MACE-MPA-0 (machine-learned potential) gives SrAl₂ZrO₆ (P3̄m1, no. 164) an elastic constant C44 of 94.83 GPa.